Simulation summary

monoclinic NbWCrN3 (space group Cm), V_W (q = 0), calculated in a cell of 24 atoms by PBEsol -> mean outward shift of the defect site's first shell of neighbours 0.115 Å, largest shift of a host atom 0.620 Å